Simulation summary

trivalent Ge center back-bonded to two Ge atoms and one O atom near the Ge(001)/GeO2 interface (0.9 Å into the Ge from interface 1, total charge 0, reaction: Ge-H + H2O → Ge-OH + H2) was studied in RPBE (remark: one path at one site in one model; an end point may not be fully relaxed; the path dips below its start; the products have a lower arrangement; not checked against measurements), where its reaction energy ΔE_r (E_FS − E_IS) equals 0.24 eV. Within hybrid DFT (HSE06), an O vacancy near the interface of amorphous SiO2 on amorphous InGaZnO4 (3.1 Å into the amorphous InGaZnO4 from interface 2, total charge 0, reaction: the O vacancy + H2 → 2 H on its cations) (remark: one path at one site in one model; an end point may not be fully relaxed; the path dips below its start; the path dips below its end; the reactants have a lower arrangement; not checked against measurements) is found to have a reaction energy ΔE_r (E_FS − E_IS) of -0.96 eV. Within DFT (r2SCAN), Si dangling bond with two N and one O back bonds near the Si(001)/Si2N2O interface (3.4 Å into the amorphous Si2N2O from interface 2, total charge 0, reaction: Si-H → bare Si + H on a nearby anion) (remark: one path at one site in one model; not checked against measurements) is found to have a reaction energy ΔE_r (E_FS − E_IS) of 2.62 eV. regular indium-oxygen bond near the interface of amorphous Al2O3 on amorphous InGaZn4O7 (2.0 Å into the amorphous InGaZn4O7 from interface 2, total charge 0, reaction: In-O + H2O → In-OH + H-O) was studied in hybrid DFT (HSE06) (remark: one path at one site in one model; not checked against measurements), where its reaction energy ΔE_r (E_FS − E_IS) equals 0.02 eV.